Computed values

crystal & case & functional & result \\
\hline
Zn_4/GaN(10$\bar{1}$0) (clean surface) & lowest flat-lying form & r2SCAN+rVV10 & shortest Zn-Zn distance in the cluster 2.44 Å; shortest bond length to surface N 1.92 Å; sum of the Bader charges of the cluster atoms 1.01 e; cluster-projected net spin moment, Hirshfeld scheme 0.0 μB; metal–support adhesion energy of the whole cluster, with the free cluster held in its adsorbed shape (positive if bound) 5.27 eV \\
Zn_3/InP(110) (clean surface) & lowest heaped or upright form & r2SCAN+rVV10 & shortest Zn-Zn distance in the cluster 2.50 Å; shortest bond length to surface P 2.42 Å; sum of the Bader charges of the cluster atoms 0.44 e; cluster-projected net spin moment, Hirshfeld scheme 0.0 μB; metal–support adhesion energy of the whole cluster, with the free cluster held in its adsorbed shape (positive if bound) 2.64 eV \\